First-principles data

We ran PBEsol on HSE06 geometries on interstitial H (charge -1; 5.0 Å into the Ge from the interface; nearest its centre are H at 0.0 Å, Ge at 1.6 Å and Ge at 2.5 Å) in a stack of Ge(001) with an overlayer of GeO2 (remark: atoms' shifts narrowly missed their lab check; one small model of the interface) and found that its defect-induced ΔE_B(Ge 2p) (initial state, averaged over 5 atoms 4.6 Å from the defect center) is -0.16 eV and its defect-induced initial-state Ge 2p core-level shift for one atom 4.7 Å from the defect center is -0.17 eV.